First-principles data

formula & space group & functional & remark & ε$_s$ & measured \\
\hline
MgZnO$_2$ & P4/mmm, #123 & DFT-PBE & - & 17.8 & - \\
NaLiC$_2$ & Imm2, #44 & DFT-PBEsol & - & 7.3 & - \\
ZnAlGaSe$_4$ & I-4, #82 & DFT-PBEsol & - & 10.0 & - \\
NaLi$_2$Sc$_3$N$_3$Cl$_3$ & Cm, #8 & DFT-PBEsol & - & 13.7 & - \\
Mg3CdZn2S6 & C2 & DFT-PBEsol & - & 7.9 & - \\
Ca$_2$ZnN$_2$ & I4/mmm, #139 & DFT-PBE & doubtful & 16.1 & - \\
SnGeSi10 & Cm & DFT-PBE & doubtful & 14.2 & - \\
AlGa3P2As2 & Pm & DFT-PBEsol & doubtful & 13.0 & - \\
Ge$_4$SnSiN$_8$ & R3m, #160 & DFT-PBEsol & - & 16.8 & - \\
Y$_2$ScGaN$_4$ & Cm, #8 & DFT-PBEsol & doubtful & 60.5 & - \\
LiS & P6$_3$/mmc, #194 & DFT-PBE & doubtful & 13.5 & - \\
SnGeO4 & I-4m2 & DFT-PBE & doubtful & 16.1 & - \\
perovskite KMgF3 & Pm-3m & DFT-PBEsol & - & 7.1 & static permittivity 5.98 \\
YLuSc$_2$O$_6$ & R3, #146 & DFT-PBEsol & - & 18.5 & - \\
Ba$_2$F$_2$ClI & P4mm, #99 & DFT-PBEsol & - & 9.1 & - \\
B1 MgSe & - & DFT-PBEsol & - & 17.2 & - \\
NaAgCl$_2$ & Pmmn, #59 & DFT-PBEsol & - & 9.1 & - \\
γ-Si3N4 & Fd-3m & DFT-PBE & - & 12.8 & Si3N4 (phase not stated): static permittivity 7 (microwave) \\
LiGaC & F-43m, #216 & DFT-PBEsol & doubtful & 14.8 & - \\
CsCl-type CsBr & - & DFT-r2SCAN & - & 7.2 & static permittivity 6.5 (CsCl type, at 970 kHz) \\
Zn$_2$SeS & P-4m2, #115 & DFT-PBE & - & 10.1 & - \\
BaSrSnTiO$_6$ & Pmm2, #25 & DFT-PBE & - & 39.9 & - \\
Li3PSeS3 & Cm & DFT (LDA) & - & 7.2 & - \\
Al4AsP3 & P-43m & RPBE & - & 10.6 & - \\
wurtzite GaP & - & DFT-PBE & doubtful & 12.5 & GaP (cubic, F-43m): static permittivity 11.1 \\
Ga4ScAlN6 & Cm & r²SCAN+D3(BJ) & - & 10.2 & - \\
NaNbO3 & R3c & DFT-PBEsol & - & 52.5 & NaNbO3 (perovskite, Pbcm): static permittivity 350 \\
InGa$_2$P$_2$As & Cm, #8 & DFT-PBEsol & doubtful & 14.6 & - \\
Na$_3$LiAgCl$_3$Br$_2$ & Imm2, #44 & DFT-PBEsol & - & 12.8 & - \\
ScGa$_2$N$_3$ & Cmc2$_1$, #36 & DFT-PBEsol & - & 12.1 & - \\
Sc$_2$AlN$_3$ & C2/m, #12 & DFT-PBE & doubtful & 169.6 & - \\
CdZn$_3$S$_3$Se & R3m, #160 & DFT-PBEsol & - & 9.7 & - \\